- MoTaSiC₃ (space group #8): PBEsol bulk modulus B 223 GPa
- Ba4AsBr5 (space group Immm): PBEsol bulk modulus B 23 GPa